Calculated properties

HSE run on GaB2NAs2 (P3m1, No. 156), neutral vacancy on the B sublattice (next to 1 N), 54 atoms/cell finished: calculated HOMO-LUMO energy gap ΔE_HL = 0.000 eV
LDA run on Ga7P4Sb3 (Cm, No. 8), As incorporated on the Sb sublattice (site 1 of 3), sublattice concentration 1/9 finished: calculated HOMO-LUMO energy gap ΔE_HL = 0.000 eV
r²SCANh run on ReO2F3 (P21/c), Mo substituting for Re, 1 in 8 finished: calculated HOMO-LUMO energy gap ΔE_HL = 2.873 eV, net spin magnetisation per cell = 1 Bohr magnetons, max. atomic spin moment m_s = 0.789 Bohr magnetons
GGA-PBEsol run on Ca3Y3AgS8 (R-3m), neutral Ca vacancy, 30-atom cell (remark: doubtful: the moment doesn't fit the electron count, so bands are partly filled on this k-mesh) finished: calculated HOMO-LUMO energy gap ΔE_HL = 0.000 eV
r²SCAN run on ordered Ga0.625Al0.375As0.25Sb0.75 (Pm, No. 6), Se incorporated on the As sublattice (next to 2 Al and 2 Ga), sublattice concentration 1/4 finished: calculated HOMO-LUMO energy gap ΔE_HL = 0.000 eV
GGA-PBEsol run on cadmium orthostannate (Pbam, No. 55), neutral Al interstitial, 28 atoms/cell finished: calculated HOMO-LUMO energy gap ΔE_HL = 0.000 eV
DD-r²SCANH run on Rb2MgMnF6 (P4/mmm, No. 123), neutral interstitial Mn, 30 atoms/cell (remark: not the ground state) finished: calculated HOMO-LUMO energy gap ΔE_HL = 3.268 eV, net spin magnetisation per cell = 18 Bohr magnetons, max. atomic spin moment m_s = 4.685 Bohr magnetons
SCAN+rVV10 run on Ga7AsSb6 (Imm2), Sn substituting for Sb (site 3 of 3), 1 in 12 finished: calculated HOMO-LUMO energy gap ΔE_HL = 0.000 eV
HSE12s run on ilmenite-type MgGeO3 (R-3), Er substituting for Mg, 1 in 8 finished: calculated HOMO-LUMO energy gap ΔE_HL = 0.000 eV
r²SCAN+rVV10 run on SrSi2-type barium disilicide, Bi incorporated on the Si sublattice, sublattice concentration 1/32 (remark: doubtful: the moment doesn't fit the electron count, so bands are partly filled on this k-mesh) finished: calculated HOMO-LUMO energy gap ΔE_HL = 0.000 eV
HSE run on ordered W0.25Mo0.75S0.5Te1.5 (Imm2, No. 44), neutral interstitial W, 24 atoms/cell finished: calculated HOMO-LUMO energy gap ΔE_HL = 0.000 eV
rVV10 run on ε-InSe (P-6m2), Re substituting for Se (site 1 of 2), 1 in 16 finished: calculated HOMO-LUMO energy gap ΔE_HL = 0.099 eV